Simulation summary

a-InGaZnO4 at a low density of 5.53 g/cm³, Ga atom (neighbours O at 1.84, 1.87 and 1.87 Å; nearest metal Zn at 2.56 Å; 2.09 Å from the defect) with the most spin in its sphere at an O vacancy (charge +1; the missing O was bonded to 2 Ga and 2 Zn; nearest metals Zn at 1.8 Å, Ga at 2.1 Å, Ga at 2.4 Å, Zn at 2.6 Å and Ga at 3.1 Å) by r²SCAN (remark: not checked against measurements; a learned potential made the glass; this method's Ga and In couplings were 30 to 70% too small in two measured radicals; the isotropic part lacks core polarization; this form is never the stable one in HSE06) -> a_iso for ⁶⁹Ga 1370 MHz, principal value of A(⁶⁹Ga) with the smallest magnitude 1302 MHz, intermediate-magnitude principal value of the ⁶⁹Ga hyperfine tensor 1303 MHz, principal ⁶⁹Ga HFCC (largest in magnitude) 1506 MHz
α-cristobalite SiO2(101) with single silanols (one OH per surface Si) at 4.9 per nm², reaction O-SiH(NMe2)2* → O-SiH(NMeCH2)* + HNMe2 (hydrogen transfer between ligands; following O-H* + SiH(NMe2)3 → O-SiH(NMe2)2* + HNMe2; the grafted Si is bonded to one O of the surface), surface cell area 1.63 nm² by RPBE//r2SCAN+rVV10 (remark: not checked against measurements; other bonds change too) -> E_rxn to fully separated products 1.79 eV, pre-desorption reaction energy (to adsorbed products) 1.39 eV, energy of desorption of the gaseous product 0.40 eV